First-principles data

1. two-Si-coordinated N dangling bond with extra F near the interface of Si3N4 and the polar faces of Al0.25Ga0.75N, a-Si3N4, 3.3 Å from interface 1 on metal-polar Al0.25Ga0.75N(0001): HISS (remark: one site in one model; a lower structure may be missing; the passivant doesn't stay bonded at the defect; the defect moves or rebonds away from this site; the same calculation in HSE06 missed its lab check) ε(-1/-2) − E_VBM, Al0.25Ga0.75N 2.41 eV